Computed values

DD-r2SCANH run on Nb3HfSe6 (R-3) finished: calculated band gap Eg = 1.01 eV
r2SCAN meta-GGA run on Hf3C2N (P-3m1), strained +3.6% in shear between [0001] and [1-100] finished: calculated band gap Eg = 0.00 eV
HSE06 hybrid DFT run on ordered Ga0.5Al0.5As0.5Sb0.5 (P3m1), under an applied pressure of 8 GPa finished: calculated band gap Eg = 1.09 eV
HSE06 hybrid DFT run on β-cristobalite SiO2 (I-42d) finished: calculated band gap Eg = 7.55 eV; vs observed: SiO2 (phase not stated): band gap 8.8 eV
DFT (PBEsol) run on Cu5Ta (Cmmm) finished: calculated band gap Eg = 0.00 eV
optB88-vdW run on VZrC (I-42d) finished: calculated band gap Eg = 0.00 eV
HSE06 hybrid DFT run on Pb3Si5 (R3m) finished: calculated band gap Eg = 0.00 eV
revTPSS run on In3AlPAs3 (P3m1) finished: calculated band gap Eg = 0.37 eV
vdW-DF-C09 run on Ni4ZrMg (F-43m) finished: calculated band gap Eg = 0.00 eV
r2SCAN meta-GGA run on Mo3VN4 (P-3m1) finished: calculated band gap Eg = 0.00 eV
HSE06 hybrid DFT run on SnGe2 (I4_1/amd) finished: calculated band gap Eg = 0.00 eV
HSE06 hybrid DFT run on zinc gallium telluride (P-42m), using the ZnAl2Te4 cell parameters finished: calculated band gap Eg = 1.39 eV; vs observed: unstrained ZnGa2Te4 (defect chalcopyrite (uncertain)): band gap 1.35 eV (298 K)
HSE06+D3(BJ) run on MoTi2S4Se2 (P-6m2) finished: calculated band gap Eg = 0.00 eV
r2SCAN+rVV10 run on AuAgSr2O4 (C2/m), +1% biaxial strain parallel to (100) finished: calculated band gap Eg = 1.12 eV
HISS run on Zn3Pd3Mg5Lu (Imm2) finished: calculated band gap Eg = 0.00 eV
MS2 run on Ag2BaTe2 (P-3m1) finished: calculated band gap Eg = 1.09 eV
HSE06 hybrid DFT run on Cs4I3F (Pm-3m) finished: calculated band gap Eg = 5.06 eV
AM05 run on TiCs2Se3 (Cmcm), -2% biaxial strain parallel to (010) finished: calculated band gap Eg = 0.74 eV
HSE06 hybrid DFT run on Nb2MoRu9 (P-3m1) finished: calculated band gap Eg = 0.00 eV
r2SCAN meta-GGA run on Au2ZnSiS4 (Pmn2_1) finished: calculated band gap Eg = 1.82 eV
HISS run on VSnGe2 (Pmc2_1) finished: calculated band gap Eg = 0.00 eV
DFT-LDA run on AuNbTi2 (P4/mmm) finished: calculated band gap Eg = 0.00 eV
DFT (PBEsol) run on W2HfC3 (P-3m1), using the HfNb2C3 cell parameters finished: calculated band gap Eg = 0.00 eV
HSE12s run on Sn4Re (Fmmm), using the MnSn4 cell parameters finished: calculated band gap Eg = 0.00 eV